First-principles data

Within GGA-PBEsol, the (10-10) facet of CaPt2 intermetallic (space group P63/mmc, hexagonal) (13.9 Å thick film) is found to have an electronic density of states near the Fermi level (within about 0.2 eV) of 0.624 states/eV per atom. SrRuAlO6 (space group P312) was studied in HSE, where its largest on-site spin moment equals 0.595 μ_B. The (001) facet of vanadium platinum boride VPtB (space group Cmcm, orthorhombic) (5.8 Å thick film) was studied in r2SCAN+SOC, where its electronic density of states near the Fermi level (within about 0.2 eV) equals 0.716 states/eV per atom. Carbon substituting for nitrogen (next to 2 In and 4 Sc) in yttrium scandium indium nitride YSc2In3N6 (space group Pmmm, orthorhombic) (site fraction 1/12) was studied in HSE, where its computed largest gap near E_F equals 0.676 eV and its computed electronic gap between occupied and empty levels equals 0.000 eV. Within r²SCAN, a neutral Zn vacancy (site 4 of 4) in CdZn2S3 (space group Cm) (36-atom cell) (remark: doubtful: the moment doesn't fit the electron count, so bands are partly filled on this k-mesh) is found to have a total spin magnetic moment of the cell of 0.982 μ_B and a largest on-site spin moment of 0.164 μ_B. ScMo2In4 intermetallic (space group I4/mmm, tetragonal) was studied in r²SCAN, where its volume per atom equals 20.1 Å^3/atom. BeCdP4Si2 (space group I-4, tetragonal) was studied in GGA-PBEsol, where its volume per atom equals 18.6 Å^3/atom. Ag3PSe4 (100) (space group Pmn21, orthorhombic) (15.7 Å thick film) was studied in r²SCAN, where its valence band maximum below the vacuum level equals 5.51 eV. the zinc vanadium oxide ZnVO3 (space group Cmcm, orthorhombic) was studied in DFT-LDA, where its computed energy gap equals 0.46 eV. Within DFT-LDA, the zirconium copper germanide Zr2CuGe4 (space group Cmcm, orthorhombic) is found to have an electronic density of states near the Fermi level (within about 0.4 eV) of 0.305 states/eV per atom. FrAgSnCl4F2 (space group C2) was studied in HSE (remark: doubtful: the cell and its end members may not have kept one structure), where its enthalpy of mixing ΔH_mix from the P312 end members FrAgSnF6 and FrAgSnCl6 equals -18.36 meV/atom. Within r²SCAN, phosphorus substituting for nitrogen (site 7 of 7) in gallium aluminum nitride Ga3Al4N7 (space group R3m, rhombohedral) (P doping level: 14.3%) is found to have a cell parameter a of 3.200 Å, a unit-cell parameter c of 56.17 Å, an average nearest-neighbor distance at the 4-coordinate dopant site of 2.244 Å and a change in average atomic volume of 9.484 %. Within HSE, the (010) facet of yttrium molybdenum nitride YMoN3 (space group P21/m, monoclinic) (7.3 Å thick film) is found to have a computed energy gap of 2.33 eV. As substituting for N in Ti3GeN2 (space group P63/mmc) (1 in 16) was studied in BEEF-vdW (remark: doubtful: it includes the strain energy of another functional's geometry), where its ΔE_sub equals 4.83 eV. Cd2S2TeZn (010) (space group Imm2, orthorhombic) (4.2 Å thick film) was studied in GGA-PBEsol, where its CBM depth below vacuum equals 3.60 eV. Within MACE-MPA-0 (machine-learned potential), Re substituting for Mn in BaMnRhP2 (space group I-4m2) (1 in 5) is found to have a ΔE_sub of 0.43 eV.